formula & space group & case & expt. & method & remark & result \\
\hline
ZnSnO₃ & C2/m, monoclinic & +1.5% shear deformation between [100] and [010] & - & PBE & doubtful & mh* (harmonic average over directions) 3.040 mₑ \\
ordered SnS₀.₅Se₁.₅ & P6̄m2, hexagonal & - & - & LDA & doubtful: it relaxed to a cell whose proportions differ from the given one's by over 8% & calculated bandgap 0.0 eV \\
B2 WMo & Pm-3m & -1.5% uniaxial strain along [111] & - & PBEsol & - & V/N 15 Å3/atom \\
γ-CuI & - & +2% equibiaxial strain in (111) & unstrained CuI (F-43m): hole mass 1.4 m_e (from emission band temperature shift, exciton-electron collision emission) & rSCAN & - & mh* (harmonic average over directions) 0.657 mₑ \\